NbCu₂Co (P4/mmm)
functional: r2SCAN
D(E) averaged from about 0.2 eV below to about 0.2 eV above E_F: 1.038 states/eV per atom
average Fermi velocity: 3.248 10⁵ m/s

Ti₄Ga₃Al (Pmm2), in the Zr₄Ga₃Al lattice
functional: r²SCAN+SOC
D(E) averaged from about 0.2 eV below to about 0.2 eV above E_F: 0.888 states/eV per atom

Au₂HgSnS₂Te₂ (Fmm2)
functional: PBEsol
D(E) averaged from about 0.2 eV below to about 0.2 eV above E_F: 0.172 states/eV per atom

Ni3HgAl2 (P4/mmm), on the lattice of Ni3ZnAl2
functional: LAK
D(E) averaged from about 0.2 eV below to about 0.2 eV above E_F: 0.423 states/eV per atom